| compound | symmetry | system | theory | M_tot per cell [Bohr magnetons] | maximum site-projected spin moment [Bohr magnetons] |
|---|---|---|---|---|---|
| RbAsF6 | R-3 | neutral F vacancy, 24-atom cell | r²SCAN+D4 | 1 | 0.123 |